Computed values

compound	space group	case	method	ionization potential [eV]
Al2GaP3	Imm2	(010) face, thickness t = 11.7 Å	PBE0@PBE	6.36
GeSiN2O	P21	(100) face, thickness t = 4.8 Å	PBE+D3(BJ)	6.84